Compound  Case  Functional  Remark  Thermochemical threshold energy at 0 K [eV]
the gas-phase ion-pair formation e⁻ + SnCl2(NCMe) → SnCl2⁻ + MeCN⁺ + e⁻  NCMe: acetonitrile  CCSD(T)//ωB97X-D3(BJ)  not checked against measurements  11.14
gas-phase dissociative ionization e⁻ + Hguan → (CH3)2CHNHC(N(CH3)2)NC(CH3)2⁺ + H + 2 e⁻  parent molecule: N,N'-diisopropyl-N'',N''-dimethylguanidine  B2GP-PLYP-D3(BJ)//ωB97X-D3(BJ)  this method's mean absolute error is over its lab check's limit  7.87
process e⁻ + TiCl<sub>3</sub>(NH<sub>3</sub>) → TiCl<sub>3</sub>⁻ + NH<sub>3</sub> (DEA, gas phase)  -  B2GP-PLYP-D3(BJ)//ωB97X-D3(BJ)  not checked against measurements  -0.72
the gas-phase ion-pair formation e⁻ + Ru(C4H6)(CO)3 → Ru(C4H6)(CO)2⁻ + CO⁺ + e⁻  ligand: butadiene  r2SCAN-D4//ωB97X-D3(BJ)  not checked against measurements  14.28
e + MoO<sub>2</sub>I → I + MoO<sub>2</sub>+ + 2e (dissociative ionization, gas phase)  -  CCSD(T)//ωB97X-D3(BJ)  not checked against measurements; some of this molecule's thresholds have a large triples correction  11.71
dissociative attachment of a free electron to B<sub>2</sub>Cl<sub>4</sub> (gas phase, products BCl<sub>2</sub>BCl⁻ and Cl)  parent molecule: diboron tetrachloride  PBE0-D3(BJ)//ωB97X-D3(BJ)  not checked against measurements; a ground state's spin is unsure  3.26
gas-phase dissociative ionization e⁻ + InMe(hfac) → InMe + hfac⁺ (rearranged) + 2 e⁻  hfac: hexafluoroacetylacetonato  r2SCAN-D4//ωB97X-D3(BJ)  not checked against measurements  12.97
dissociative attachment of a free electron to SeO<sub>2</sub> (gas phase, products SeO⁻ and O)  -  ωB97M-V//ωB97X-D3(BJ)  not checked against measurements  2.53
gas-phase electron-impact dissociative ionization SiCl<sub>3</sub>Br + e⁻ → Br⁺ + SiCl<sub>3</sub> + 2e⁻  -  r2SCAN-D4//ωB97X-D3(BJ)  not checked against measurements  15.62
gas-phase electron-impact dissociative ionization TaS<sub>2</sub> + e⁻ → S⁺ + TaS + 2e⁻  -  r2SCAN-D4//ωB97X-D3(BJ)  not checked against measurements; a ground state's spin is unsure  16.09
dissociative electron attachment to gas-phase Bi(NH<sub>2</sub>)<sub>3</sub> forming NH<sub>2</sub>⁻ and Bi(NH<sub>2</sub>)<sub>2</sub>  -  CCSD(T)//ωB97X-D3(BJ)  not checked against measurements  1.78
the gas-phase dissociative ionization e⁻ + CoCl2(NMe3) → CoCl2⁺ + NMe3 + 2 e⁻  -  B2GP-PLYP-D3(BJ)//ωB97X-D3(BJ)  not checked against measurements  11.99
the gas-phase dissociative electron attachment e⁻ + MeCHO → CH2CHO⁻ + H  parent molecule: acetaldehyde  PBE0-D3(BJ)//ωB97X-D3(BJ)  not checked against measurements  2.17
SiFI + H⁻ channel of DEA to gaseous SiHFI  -  ωB97M-V//ωB97X-D3(BJ)  not checked against measurements  1.04
electron-impact ion-pair formation from gas-phase Mg(SiH<sub>3</sub>)Cl giving Mg(SiH<sub>3</sub>)⁺ and Cl⁻  -  ωB97M-V//ωB97X-D3(BJ)  not checked against measurements  7.68
the gas-phase dissociative electron attachment e⁻ + Si(CH2tBu)F3 → SiF3 + CH2tBu⁻  -  r2SCAN-D4//ωB97X-D3(BJ)  not checked against measurements  3.95
dissociative ionization of gaseous SnH<sub>3</sub>(SH) by electron impact to give SnH<sub>3</sub> + SH⁺ + 2 e⁻  -  B2GP-PLYP-D3(BJ)//ωB97X-D3(BJ)  not checked against measurements  13.38
dissociative attachment of a free electron to SnH<sub>2</sub>I (gas phase, products SnH<sub>2</sub>⁻ and I)  -  B2GP-PLYP-D3(BJ)//ωB97X-D3(BJ)  not checked against measurements  0.63
the gas-phase dissociative electron attachment e⁻ + CoCl2(PH3) → CoCl(PH3) + Cl⁻  -  B2GP-PLYP-D3(BJ)//ωB97X-D3(BJ)  not checked against measurements  -0.49
the gas-phase ion-pair formation e⁻ + iPr-amd → (CH3)2CHNC(CH3)NC(CH3)2⁺ + H⁻ + e⁻  parent molecule: the neutral radical of the N,N'-diisopropylacetamidinato ligand  B2GP-PLYP-D3(BJ)//ωB97X-D3(BJ)  not checked against measurements  8.49
gas-phase dissociative ionization e⁻ + TiCl3(OEt) → TiCl2(OEt)⁺ + Cl + 2 e⁻  -  ωB97M-V//ωB97X-D3(BJ)  not checked against measurements  12.03
gas-phase dissociative electron attachment e⁻ + n-C4F9 → 1-C4F8 + F⁻  parent molecule: nonafluorobutyl radical  B2GP-PLYP-D3(BJ)//ωB97X-D3(BJ)  not checked against measurements  -0.96
dissociative attachment of a free electron to MoF<sub>2</sub>Cl<sub>2</sub> (gas phase, products MoF<sub>2</sub>Cl⁻ and Cl)  -  B2GP-PLYP-D3(BJ)//ωB97X-D3(BJ)  not checked against measurements  1.68
gas-phase dissociative electron attachment e⁻ + Mo(CO)5(PMe3) → Mo(CO)4(PMe3)⁻ + CO  -  B2GP-PLYP-D3(BJ)//ωB97X-D3(BJ)  not checked against measurements  0.40